First-principles data

[MoO(C2H6O7P2)(OH)(H2O)2] in aqueous solution (distorted octahedral, doublet, ligand bound by 2 phosphoryl O, protonated at alcohol O and phosphoryl O ×2; ligand, in any protonation state: 1-hydroxyethane-1,1-diphosphonate) was studied in ωB97M-V/SMD//B3LYP-D4 with no outer waters, where its Mo spin population equals 1.00.
Within r²SCAN with HSE06 band edges, rhenium incorporated on the indium sublattice in ordered In0.25Al0.75P in P-43m, no. 215 (alloy with an ordered atomic arrangement) (remark: such peaks were too low in GaN) is found to have an Eem (radiative e⁻ capture, initial charge +1) of 1.31 eV.
Within rev-vdW-DF2, the reaction CH3* → CH2* + H* on Ru/Si-terminated CsCl-type RuSi(110) precovered with 8.2 CH3 per nm² (0.97 nm² cell) (remark: the surface itself rearranges; the layer rearranges into a higher form than its reference, and a lower one may exist) is found to have a C-H separation at the saddle point for the dissociating bond of 1.59 Å, a rigid-slab imaginary frequency at the first-order saddle point, given as a positive number of 638 cm-1, a net QTAIM charge on the adsorbate in the transition state of -0.85 e and a ZPE correction to Ea,fwd of -0.14 eV.
Within r²SCAN, manganese incorporated on the germanium sublattice in rutile germanium(IV) oxide in P4_2/mnm, no. 136 (net magnetization 3 μB (q = 0), 4 μB (q = -1)) (remark: a lower electronic state was found; such energies were too low in their lab check) is found to have a vertical absorption energy for exciting an electron from the defect at charge -1 to the conduction band of 1.32 eV and a photon energy of vertical emission on hole capture at charge -1, if radiative of 1.19 eV.
Within optB86b-vdW on r²SCAN geometries, the beryllium interstitial in molybdenum hemicarbide (Mo2C) in Pbcn, no. 60 (remark: not checked against measurements) is found to have an E_sol(Be) vs. bulk Be of 1.65 eV.
Within r²SCAN ΔSCF on r²SCAN+rVV10 geometries, a surface Mo atom (bonded to 10 Mo, and to 2 C and Pt of the adsorbate; 0.1 Å above the adsorbate-free surface's top heavy atom) beside intact adsorbed Pt(MeCp)Me3 on bare Mo(110) (coverage 0.89 per nm²) (remark: its lab check passed, but had no case like this; partly dissociated, with a bond stretched by over 18%) is found to have a binding energy of the Mo 3d5/2 photoemission line (zero at the Fermi level, calibrated using one measured line) of 227.98 eV, a Mo 3d5/2 relative binding energy (substrate line set to zero) of 0.08 eV, an initial-state contribution to the Mo 3d5/2 core-level shift relative to the substrate peak of 0.21 eV and a Mo 3d5/2 final-state shift vs. the substrate line of -0.13 eV.
A C atom (bonded to H, 2 C and Ru; one of 8 alike) of intact adsorbed RuCp2 on bare Si0.5Ge0.5(100) slab with surface dimers buckled in a p(2 × 2) pattern (surface coverage 0.82 nm⁻²) was studied in r²SCAN on r²SCAN+rVV10 geometries (remark: one random arrangement of the alloy; partly dissociated, with a bond stretched by over 18%), where its ground-state q_Bader(C) equals -0.10 e and its highest minus lowest initial-state C 1s core-level shift (CLS) among like atoms equals 0.50 eV.
the aqueous cleavage of the Si-N bond of SiH-NH at a corner of the cage Si4(NH)6, whose other corners bear H (a cluster model of silicon nitride) by water (helped by H3PO4) (3 further explicit waters, etchant at 1 mol/L, an alternative to the lowest path found, associative path) was studied in ωB97M-V/C-PCM//B3LYP-D4 (remark: this method missed its lab check; ωB97M-V's Si-N barriers are far below those from measured etch rates), where its Gibbs free energy barrier at 25 °C (largest rise from the reactants or any preceding minimum) equals 25.7 kJ mol⁻¹.
Within RPBE + harmonic transition-state theory on rescaled r²SCAN geometries and vibrations, Cl migration by the interstitial mechanism in Ta2AlC in P63/mmc (in the fastest direction, within the (001) plane) (remark: not checked against measurements) is found to have a common logarithm of the diffusion constant in m² s⁻¹ at 100 °C of -35.2, a common logarithm of the diffusion constant in m² s⁻¹ at 400 °C of -22.1, a common logarithm of the diffusion constant in m² s⁻¹ at 800 °C of -16.1, an activation energy for diffusion from the Arrhenius slope at 400 °C of 2.17 eV and a common logarithm of the diffusion frequency factor D₀ in m²/s at 400 °C of -5.9.
Within RPA@PBEsol//r²SCAN+rVV10, the reaction HBr(g) → HBr(surface, split or whole) on initially clean monoclinic ZrO2(-111) with 10.5 HBr per nm² adsorbed (simulation cell with a 1.33 nm² cross-section parallel to the surface) (remark: not checked against measurements; a rebuilt layer, which a real surface needn't reach) is found to have an average reaction energy from zero to this coverage of -0.81 eV.
Within r²SCAN+rVV10, a surface Ti atom (bonded to 5 N, and to Si of the adsorbate; level with the adsorbate-free surface's top heavy atom) beside the adsorbed product of the step SiH(NMe2)3 → SiH(NMe2)2* + NMe2* on clean (100) surface of TiN (surface coverage 0.86 nm⁻²) (remark: the program warned about the relaxation's electronic state; the product may have lower forms) is found to have a shortest Ti-N bond distance of 2.11 Å, a longest Ti–N bond of 2.16 Å and a Ti–Si bond length to the adsorbate of 2.61 Å.
Within HSE06, an extra S atom at the dangling bond of a Si atom bound to three C atoms near the interface of SiO2 on the (0001) and (000-1) faces of 4H-SiC (0.8 Å from the SiO2/4H-SiC(0001) Si-face interface (interface 1), on the 4H-SiC side) (remark: one site in one model; a lower structure may be missing; the passivant also bonds to other atoms; its rebonding leaves an atom further out short of a bond; this method missed its lab check) is found to have an ε(0/-1) − E_VBM, 4H-SiC of 1.32 eV.
Within RPBE on r²SCAN geometries, zirconium incorporated on the vanadium sublattice in vanadium(III) nitride (VN) in P-6m2, no. 187 (chemical potentials bounded by the elemental phases or spontaneous vacancy formation, competing compounds not considered) (remark: not checked against measurements) is found to have a solution energy of Zr under V-rich conditions, relative to bulk Zr of 1.12 eV and a solution energy of Zr under N-rich conditions, relative to bulk Zr of -0.83 eV.
Within PBE0-D3(BJ) on r²SCAN+rVV10 geometries, the reaction Si-Si + HCl → Si-Cl + H-Si of one molecule with one Si-Si bond in a-SiO_x with x = 1.75 (simulation cell: Si40O70) (averaged over 3 representative bonds) (remark: the same calculation in r2SCAN+rVV10 missed its lab check on reaction energies; the glass is a bond-switching model; many such bonds gave no path) is found to have a ΔE_rxn (vs. free molecule + empty glass, negative = favourable) of 0.28 eV.
Fe on B's site in BN in F-43m (charge -1, 4 unpaired electrons, no free-carrier scattering) was studied in r²SCAN + T-matrix and Boltzmann transport (remark: this method missed its lab check on dopants that give free carriers; the defect's scattering is probably a little low; leaves out scattering by the defect's spin or reorientation), where its n_defect for a 10% reduction in κL at 300 K equals 3.4e+18 cm⁻³ and its n_defect for a 50% reduction in κL at 300 K equals 6e+19 cm⁻³.
SiF3 adsorbed on the Si-terminated Mo3Si(110) surface precovered with 14.8 Si atoms/nm² (1.35 nm² of surface per periodic cell) was studied in r²SCAN+rVV10//rev-vdW-DF2 (remark: the same calculation in rev-vdW-DF2 missed its lab check on clean surfaces; the surface itself rearranges; the layer has a lower arrangement that the search missed), where its reaction energy to form it from the gases HF, SiH4 and H2 equals -4.69 eV and its ΔΔE_ads vs. clean surface (positive = weaker binding) equals 0.13 eV.